Calculated properties

At the transition-state theory on rev-vdW-DF2//r2SCAN+rVV10 level, the etch step (*O)3SiF + H2O(g) → (*O)2SiF(OH) + *OH (H2O breaking the Si-O back bond) on amorphous SiO$_{2}$ with an areal fluorine density of 4.1 atoms/nm² (Si site, starting coordination 1 F (1.56 Å) + 3 O (1.61, 1.62, 1.64 Å), rupture of the 1.62 Å bond, lateral cell area 1.45 nm²) (remark: r2SCAN+rVV10 missed its lab check on barriers; one patch of a glass that a learned potential made; one site of one small amorphous model; the surface is metastable, as it has a lower form) shows a base-10 logarithm of the reaction rate in s⁻¹ per unoccupied site, starting from the gaseous reactant at 1 Torr and 25 °C of -12.9, a base-10 logarithm of the reaction rate in s⁻¹ per unoccupied site, starting from the gaseous reactant at 1 Torr and 250 °C of -6.6, a base-10 logarithm of the reaction rate in s⁻¹ per unoccupied site, starting from the gaseous reactant at 1 Torr and 600 °C of -3.1, a log10 of the forward rate constant (s⁻¹) at 25 °C, starting from the adsorbed reactant of -6.5 and a log10 of the forward rate constant (s⁻¹) at 250 °C, starting from the adsorbed reactant of 1.1.